DFT results

1. amorphous SiO2 with 4.1 OH/nm², band of the antisymmetric deformation of CH3 bonded to C (mixed with the scissor of CH2 bonded to two C; 2 modes per cell) at the reacting site after the step O-H* + O-Si(nPr)Cl2* → (O)2Si(nPr)Cl* + HCl (earlier: Si(nPr)Cl3 binds at O-H and loses Cl as HCl), lateral cell size 1.5 nm²: r²SCAN+rVV10 (remark: not checked against measurements; one small patch, and a learned potential made the glass; the product may have lower forms) integrated IR absorption intensity per cell, polarised along the surface normal 3.0 km/mol